| compound | system | theory | remark | result |
|---|---|---|---|---|
| interstitial H near the Si3N4/Al0.25Ga0.75N interfaces on both polar faces | in a-Si3N4, 0.1 Å from the Si3N4/Al0.25Ga0.75N(000-1) interface (N face, interface 2), bound to 1 N for q = +1 and 1 Si for q = -1 | hybrid DFT (HSE06) | one site in one model; includes a wider rearrangement of the stack; the H stays a proton, with its electrons on the stack's own atoms; its depth differs with its charge; this method missed its lab check | effective correlation energy U (charge 0) -3.26 eV |
| O vacancy near the interface of HfO2/SiO2 on the Si(110) substrate | SiO2 side of interface 1 between the upper Si(110) surface and amorphous SiO2, depth 1.9 Å, site coordinated to 2 Si | TASK | one site in one model; a nearby site is lower; a lower state of another sort isn't counted; the defect moves or rebonds away from this site; not converged with the cell's size; the same calculation in HSE06 missed its lab check | effective correlation energy U (charge +1) -1.35 eV |
| Mo vacancy near the interface of amorphous HfO2 on monolayer MoS2 | 3.1 Å into monolayer MoS2 from interface 2, site bonded to 6 S | HSE06+D3(BJ) | one site in one model; the carrier is trapped on other atoms nearby; not converged with the cell's size; a broken-symmetry spin state; this method missed its lab check | effective correlation energy U (charge +2) 0.19 eV; effective correlation energy U (charge +1) 0.45 eV |
| an O vacancy near the interface of amorphous HfO2 on amorphous Al2O3 | 5.0 Å into the amorphous Al2O3 from interface 1, at a site bonded to 3 Al | HISS | one site in one model; includes a wider rearrangement of the stack; a lower state of another sort isn't counted; not converged with the cell's size; an unsure charge correction; a lower structure may be missing; the same calculation in HSE06 missed its lab check | effective correlation energy U (charge +1) -0.54 eV |